Calculations on MoF6 adsorbed on a full inhibitor layer of trimethoxy(propyl)silane (bound by Si(nPr)(OMe)3 → SiC5H13O2* + CH2O* + ½ H2; 2.0 per nm²), less one molecule per cell, on bare Mo(110) (1.54 nm² cell) with r2SCAN+rVV10 (remark: the reference layer relaxed to a lower form) yield a nearest-neighbor distance from the molecule's F to surface Mo of 2.14 Å, a closest Mo···Mo contact between the adsorbed molecule and the surface of 2.41 Å, a vertical position of the precursor's Mo atom relative to the topmost non-hydrogen atom of the unperturbed layer, positive above of -3.3 Å and a net QTAIM (Bader) charge of the adsorbed species of -2.31 e.